Simulation summary

hybrid DFT (HSE06) gives the Cu_Zr defect in monoclinic zirconium oxide (P21/c) (charge -2, spin 1/2, about C1 symmetry, nucleus: Zr with 7 O at 1.99 to 2.29 Å, 3.75 Å from the atom with the most spin) (remark: hardly checked against measurements for such a metal; the isotropic part lacks core polarization) a Zr-91 spin-dipolar hyperfine constant A_dip (A∥ = A_iso + 2A_dip) of -0.77 MHz. PBEsol on HSE06 geometries predicts that interstitial H in HfZrO4 (Pc) (polar orthorhombic phase, Hf and Zr in alternate (001) planes, charge 0, spin 1/2, about C1 symmetry, nucleus: Zr with 7 O at 2.05 to 2.25 Å, 3.53 Å from the atom with the most spin) (remark: hardly checked against measurements for such a metal; this charge is never the stable one; the orbital term is left out, and may be large; the isotropic part lacks core polarization) has a Zr-91 spin-dipolar hyperfine constant A_dip (A∥ = A_iso + 2A_dip) of 1.43 MHz.